Computed values

Q: What does r2SCAN give for the (010) surface of In2AlP3 (Cc) (10.5 Å film)?
A: The electron affinity is 3.68 eV.

Task: estimate the PBEsol+D3(BJ) result for a 2D sheet of AsGeSe (No. 52) (3L).
Answer: electron affinity 3.69 eV

Q: What does PBE give for the (11-20) surface of Sr2NF (R-3m) (3.8 Å film)?
A: The electron affinity is 1.73 eV.

Task: estimate the RPBE+D3 result for a 2D sheet of GeSSe (No. 156) (1-layer) (remark: doubtful).
Answer: electron affinity 5.40 eV